Calculated properties

rock salt indium(III) nitride
functional: HISS
remark: doubtful
computed band gap: 2.02 eV
experimental value: InN (wurtzite, P63mc): band gap = 0.69 eV (298 K)

Sr4As2ClBr [P2/m], -1% biaxial strain in the (100) plane
functional: rev-vdW-DF2
volume: 31.7 Å³ per atom

Cs2KRbAu2P2 [Pm, No. 6]
functional: HSE06 hybrid DFT
lattice constant a: 6.383 Å
lattice constant b: 6.567 Å
lattice constant c: 6.677 Å
density: 5.306 g/cm³
mean distance to the nearest neighbour: 2.965 Å
β of the conventional cell: 108.9 °

Cd4SeTe3 [P3m1, No. 156]
functional: DD-r2SCANH
computed smallest direct gap: 1.507 eV

In3BP3Sb [Amm2, No. 38]
functional: GW (G0W0@PBE)
computed band gap: 0.72 eV

MgZnO2 [Cmmm, No. 65]
functional: GGA-PBEsol
lowest optical phonon at the zone centre (negative if imaginary): 62.84 cm⁻¹
mean lattice thermal conductivity at 300 K: 26.32 W/(m K)
mean lattice thermal conductivity at 300 K with a single isotope of each element: 27.92 W/(m K)

NbMnTe4 [P2/m, No. 10]
functional: vdW-DF-cx
computed band gap: 0.00 eV

magnesium orthotitanate [C2/m, No. 12]
functional: RS-DDH
computed smallest direct gap: 5.074 eV